MGGAC gives a free-standing 2D crystal of AsSeCl [P2₁/m] (1 monolayer) a valence band maximum below the vacuum level of 6.5 eV. DFT-HSE06 gives Pb₂SeO₄F₂ (0 0 1) [C2/c] (8.3 Å thick layer) a valence band maximum below the vacuum level of 7.1 eV. r²SCAN+D3(BJ) gives the (010) surface of BaO3 [Aea2] (14.3 Å film) a valence band maximum below the vacuum level of 4.7 eV. DFT (LDA) predicts that ScCuOS (1 0 1) [P4/nmm] (9.9 Å thick layer) has a valence band maximum below the vacuum level of 4.8 eV. HSE12s predicts that the (100) surface of HfGeO4 [I41/amd] (10.0 Å film) has a valence band maximum below the vacuum level of 8.7 eV. DFT-PBEsol predicts that a (001) thin film of strontium nitride fluoride (thickness ≈ 13 Å) has a valence band maximum below the vacuum level of 2.6 eV. rVV10 predicts that a free-standing 2D crystal of SbSeCl [P2₁/m] (number of layers: 3) has a valence band maximum below the vacuum level of 6.0 eV. r²SCAN+D3(BJ) predicts that a sheet of ZrTiS2Se2 [P2/m] (1 layer) has a valence band maximum below the vacuum level of 5.8 eV. rVV10 gives SrSnTeO₆ (112̄0) [P312] (5.3 Å thick layer) a valence band maximum below the vacuum level of 6.3 eV. r²SCAN+D4 predicts that Zn₃Se₂Te (0 1 0) [Cc] (6.1 Å thick layer) has a valence band maximum below the vacuum level of 5.8 eV. DFT (LDA) predicts that RbAgF₂ (101̄0) [R3̄m] (7.1 Å thick layer) has a valence band maximum below the vacuum level of 5.4 eV. optPBE-vdW gives CsY₂TlSe₄ (112̄0) [P6̄m2] (10.3 Å thick layer) a valence band maximum below the vacuum level of 4.3 eV. HSEsol predicts that the (11-20) surface of MgAs2O6 [P-31m] (7.2 Å film) has a valence band maximum below the vacuum level of 8.9 eV. MS0 gives a free-standing 2D crystal of germanium monophosphide a valence band maximum below the vacuum level of 6.1 eV. DFT-HSE06 predicts that K₂NaCrH₆ (1 1 0) [Fm3̄m] (5.7 Å thick layer) has a valence band maximum below the vacuum level of 5.6 eV. DFT-PBEsol predicts that plumbic oxide (0 0 1) [Pnma] (5.6 Å thick layer) has a valence band maximum below the vacuum level of 7.2 eV.